Simulation summary

the splitting of Si2H6* into 2 SiH3* on the ruthenium (0001) facet bearing an acetylacetonate (acac) adlayer of 2.5 ligands per nm² (1.59 nm² cell, acac: acetylacetonate) was studied in rev-vdW-DF2 (remark: this method missed its lab check on clean surfaces' barriers), where its reverse activation barrier from the separately adsorbed products equals 0.86 eV.

Within HSE06, a Si vacancy near the interface of nitrided SiO2 on the polar faces of 4H-SiC (3.2 Å into the 4H-SiC from interface 1, the Si face, (0001), of 4H-SiC against nitrided SiO2, at a site bonded to 4 C) (remark: one site in one model; a metastable level; the defect moves or rebonds away from this site; a broken-symmetry spin state; this method missed its lab check; includes rebonding) is found to have an optical charge-transition level from charge 0 to -1, relative to the 4H-SiC VBM of 3.09 eV, a Franck-Condon shift in the final state of the 0 → -1 charge transition of 0.88 eV, an optical charge-transition level from charge -1 to 0, relative to the 4H-SiC VBM of 1.06 eV, a Franck-Condon shift in the final state of the -1 → 0 charge transition of 1.15 eV and a mass-weighted structural difference between the equilibrium geometries in charge states 0 and -1 of 10.5 amu^½ Å.

Within HSE06, a C vacancy paired with vanadium replacing Si in 4H-SiC (space group P63mc) (4H polytype, charge +1, spin 1, on the hexagonal site of C and the hexagonal site of Si, about C3v symmetry, nucleus: Si with 3 C at 1.86 Å, 2.95 Å from the atom with the most spin, mean of 3 alike) (remark: the isotropic part lacks core polarization) is found to have a ²⁹Si principal hyperfine coupling constant (smallest in magnitude) of -1.17 MHz, a ²⁹Si principal hyperfine coupling constant (intermediate in magnitude) of 4.29 MHz and a largest-magnitude principal component of A(²⁹Si) of 4.83 MHz.

The recoil ejection of Ga from the surface of rearranged form of amorphous InGaZnO4 with OH (kick along the outward normal to the Ga atom, which has 4 Ga-O bonds to the surface and lies 1.74 Å below the highest atom, 1.16 nm² cell at 0 K, one trajectory after a recoil of 16.41 eV) was studied in r2SCAN molecular dynamics (remark: a learned potential made the glass), where its rise in potential energy 8.04 fs into the simulation equals 0.90 eV, its rise in potential energy 16.53 fs into the simulation equals 2.72 eV, its rise in potential energy 24.02 fs into the simulation equals 4.51 eV, its rise in potential energy 34.52 fs into the simulation equals 6.43 eV, its rise in potential energy 45.02 fs into the simulation equals 7.82 eV and its rise in potential energy 57.02 fs into the simulation equals 8.76 eV.

An H atom (neighbours Zn at 1.82 Å (which has 3 O), In at 2.04 Å (5 O); nearest O at 2.69 and 2.75 Å) at an O vacancy holding one H (charge +1; as H on metal; the missing O was bonded to 2 In and 2 Zn; nearest metals Zn at 2.0 Å, In at 2.2 Å, Zn at 2.3 Å, In at 2.4 Å and In at 2.8 Å) in a-InZnO (In:Zn = 1:5) was studied in LAK on r2SCAN geometries (remark: such values missed their lab check, which had only other elements; a learned potential made the glass), where its C_Q(²H) equals 0.028 MHz and its asymmetry parameter of the nuclear quadrupole interaction equals 0.69.

Within r2SCAN+rVV10, the Rh(111) surface carrying 16.1 adsorbed bromine atoms per nm², with no termination before adsorption (surface unit cell of 0.75 nm²) (remark: a rebuilt layer, which a real surface needn't reach; r2SCAN+rVV10's magnetism here may be an artefact) is found to have a number of back bonds broken in the simulation cell of 17.

a lone W adatom on the Ag-alloyed Cu(100) surface, with Ag in 25% of top-layer sites was studied in RPBE (remark: the same calculation in r2SCAN+rVV10 missed its lab check on metal adatoms; the adatom is metastable, as it's lower once it enters or rearranges the surface; the added element's arrangement is assumed), where its adatom binding energy relative to the free atom (negative = bound) equals -2.715 eV.

Within PBEsol, Ti at the Ir(111)/TiN(111) coincidence interface with N-terminated TiN (solute coverage 1 atom per 1.02 nm², 16:13 coincidence cell, 13.9° rotation, TiN strained 0.8% and 0.8%) (remark: the same calculation in r2SCAN missed its lab check; an idealized interface, with no sites tried inside the TiN) is found to have a Rice-Wang embrittlement energy per solute atom, signed negative for embrittlers and positive for cohesion enhancers, solute ending up on the Ir fracture surface of 0.69 eV.

An O atom (neighbours Zn at 1.97 Å (which has 4 O), Zn at 2.03 Å (4 O), In at 2.08 Å (5 O), In at 2.15 Å (5 O)) in amorphous InGaZnO_x (In/Ga/Zn molar ratio 1/1/2) (no defects, quench #8, broadening = 1 eV, energy calibrated to expt. ZnO peak) was studied in r2SCAN with half a core hole (remark: such values missed their lab check; a learned potential made the glass), where its O K-edge absorption onset at a cross section of 0.25 Mb equals 531.47 eV, its E_centroid (O K-edge XAS, 528–548 eV) equals 538.79 eV, its 1st peak energy in O K-XANES (of 3 peaks) equals 535.1 eV, its O K-edge photoabsorption peak location (no. 2 of 3) equals 538.5 eV and its photon energy at the 3rd of 3 O K-edge absorption maxima equals 542.6 eV.

The band of the Si-O stretch of OH bonded to Hf and Si (one mode per cell) at the reacting site before the step O-HfCl3* + H2O → O-HfCl2(OH)* + HCl (earlier: HfCl4 binds at O-H and loses Cl as HCl) on low-cristobalite SiO2(101) (single-silanol coverage: 4.9 nm⁻²) (1.6 nm² supercell) was studied in r2SCAN+rVV10, where its mean bond distance of the stretching bonds equals 1.675 angstrom and its bond-parallel Cartesian force constant k∥ between the two bonded atoms equals 18.7 eV/Å².

Within r2SCAN+rVV10, wurtzite ZnO with Na on 8.33% of the cation sites and B on 8.33% of the cation sites (stress-free, one quasi-random Zn40Na4B4O48 cell) (remark: this method missed its lab check) is found to have a high-frequency relative permittivity ε∞ perpendicular to c of 4.00 and an ion-clamped dielectric constant parallel to c of 4.07.

An O atom (bonded to 1 Ga and 3 Zn at 1.86 to 2.09 Å) in a-GaZnO (Ga:Zn = 1:5) (undefected host, quenched structure no. 4) was studied in HSE06 on r2SCAN geometries (remark: such values missed their lab check; a learned potential made the glass), where its C_Q (e²qQ/h) of ¹⁷O equals -0.96 MHz.